Computed values

CuBe$_{2}$GaTe$_{4}$ in No. 82
functional: r2SCAN+rVV10
bulk modulus: 60 GPa

CaTi$_{4}$O$_{9}$ in No. 85, (001) slab
functional: r2SCAN+rVV10
surface formation energy: 0.63 J m-2

Pd5Cd3 in I4/mmm
functional: r²SCAN
phonon-limited resistivity at 300 K along the most conductive direction (r2SCAN, with any spin-orbit correction): 6.65 μΩ·cm

La$_{2}$MgMoO$_{6}$ in No. 2
functional: r2SCAN+U
cell volume per atom: 12.7 Å³/atom